Calculated properties

formula	space group	theory	D(E) averaged from about 0.2 eV below to about 0.2 eV above EF [states/eV per atom]
SnPtSe4	P-3m1	vdW-DF-cx	0.141